Computed values

La2Ni12As7 in P-6, No. 174 by DFT-PBE => ΔEf -0.53 eV atom⁻¹
rhombohedral antimony(III) selenide in R-3m, No. 166 by PBE+D3(BJ) => ΔEf -0.27 eV atom⁻¹; vs lab value: Sb2Se3 (Pnma): formation enthalpy -30.5 kcal/mol (298 K, high-temperature calorimetry)
Fe2PtNi in P2/m, No. 10 by DFT-PBE => ΔEf -0.07 eV atom⁻¹
K2MgO2 in Immm, No. 71 by DFT-PBE => ΔEf -1.62 eV atom⁻¹
Mg2CdZn3O6 in Cm by DFT (LDA) (remark: doubtful: it includes the strain energy of another functional's geometry) => ΔEf -2.04 eV atom⁻¹
Li3La in P4/mmm, No. 123 by DFT-PBEsol => ΔEf 0.30 eV atom⁻¹
ErNiAl4 in Cmcm, No. 63 by DFT-PBE => ΔEf -0.54 eV atom⁻¹
In2GaAlO6 in P-6m2 by SevenNet-0+D3(BJ) (machine-learned potential) => ΔEf -2.11 eV atom⁻¹
LuTaO4 (lutetium tantalate) in R-3m, No. 166 by DFT-PBE => ΔEf -3.08 eV atom⁻¹
Na2Cr3BiO8 in R-3m, No. 166 by PBE+U => ΔEf -2.05 eV atom⁻¹
IrPdGe in P4/nmm, No. 129 by rSCAN => ΔEf -0.26 eV atom⁻¹
Ta2NbPS10 in Pmm2, No. 25 by SevenNet-l3i5 (machine-learned potential) => ΔEf -0.41 eV atom⁻¹